DFT-r2SCAN run on RuAl (space group Pm-3m), interstitial N atom (N_i) (remark: not checked against measurements) finished: formation energy relative to the most stable N site in the extreme Ru-rich limit, where a native defect has zero formation energy = 0.00 eV, formation energy relative to the most stable N site in the extreme Al-rich limit, where a native defect has zero formation energy = 0.00 eV, relative formation energy of N (most stable site = 0) at chemical potentials midway between the two limits = 0.00 eV